Calculated properties

DFT (r2SCAN) gives Zn2SnO4 (P4122) with 12.5% of the Sn sites occupied by Ti (1.5×10²¹ cm⁻³) (periodic array of neutral dopants, at the undoped r2SCAN lattice, no spin-orbit coupling) (remark: not checked against measurements) a band centre of the lowest Ti d band within the conduction band, measured from the valence band maximum of 3.50 eV, a minimum energy of the lowest Ti d level in the CB, measured from the valence band maximum of 3.30 eV, a top of the lowest Ti d-state band in the conduction band, VBM-referenced of 3.84 eV, a fractional occupation of the lowest Ti d level in the CB of 0.0 % and a Ti contribution to the lowest Ti d level in the conduction band of 78 %.

TASK on r2SCAN geometries gives titanium-doped rutile GeO2 (P42/mnm), 2.08% Ge-site substitution, 7.5×10²⁰ cm⁻³ (periodic array of neutral dopants, at the undoped r2SCAN lattice, no spin-orbit coupling) (remark: not checked against measurements) a band centre of the lowest Ti d band within the conduction band, measured from the valence band maximum of 3.73 eV, a minimum energy of the lowest Ti d level in the CB, measured from the valence band maximum of 3.64 eV, a top of the lowest Ti d-state band in the conduction band, VBM-referenced of 3.81 eV, a fractional occupation of the lowest Ti d level in the CB of 0.0 % and a Ti contribution to the lowest Ti d level in the conduction band of 86 %.